DFT results

With HISS, we obtain for oxygen interstitial defect in a-In-Ga-O, In/Ga = 1/2 (site forming a peroxide in charge state 0, one O bonded to Ga (1.95 Å) and In (2.36 Å), the other to Ga (1.91 Å) and In (2.17 Å), Fermi level at the CBM, relative to ½O$_{2}$) (remark: a learned potential made the glass; not checked against measurements, and a related check on crystals missed; one site in one model) a formation energy in charge state 0 of 1.34 eV.
With DFT-r2SCAN, we obtain for an H atom (neighbours In at 1.79 Å (which has 4 O), Zn at 1.92 Å (4 O); nearest O at 2.52 and 2.75 Å) at an O vacancy holding two H (charge +2; as one H on metal and a hydroxyl; the missing O was bonded to 2 In and 1 Zn; nearest metals In at 1.9 Å, Zn at 2.3 Å, In at 2.6 Å, Ga at 2.9 Å and Ga at 3.3 Å) in amorphous In-Ga-Zn-O (In:Ga:Zn = 3:2:1) (remark: such values missed their lab check, which had only other elements; a learned potential made the glass) a C_Q (e²qQ/h) of ²H of 0.065 MHz and an asymmetry η$_{Q}$ of the quadrupole coupling tensor of 0.12.
Calculations on the reaction Rh(acac)(CO)2* → Rh(acac)(CO)* + CO* on Rh(111) precovered with 10.2 O per nm² (1.57 nm² cell, acac: acetylacetonate) with RPBE//rev-vdW-DF2 (remark: DFT didn't follow the whole path; the reactant is unbound in this method, so this means little) yield an energy barrier for the surface reaction from the adsorbed initial state of 0.71 eV.
With DFT-r2SCAN, we obtain for slip along [001] on the (110) plane of CoAl [Pm-3m, #221] (3% tensile strain normal to the plane, including the work done against the constant normal stress) a length of the slip vector, b of 2.823 angstrom.